DFT results

* Na3NpSb3Se8 (space group R-3m): r2SCAN+rVV10 EFG tensor eigenvalue Vzz for Na -0.15 ×10²¹ V/m², η of the EFG at Na 0.19, abs(CQ) for Na 0.376 MHz, highest Na NQR frequency 0.189 MHz, EFG tensor eigenvalue Vzz for Sb -2.52 ×10²¹ V/m², η of the EFG at Sb 0.54
* orthorhombic ErRh3Si2 (space group No. 74): r²SCAN EFG tensor eigenvalue Vzz for Si -3.68 ×10²¹ V/m², η of the EFG at Si 0.65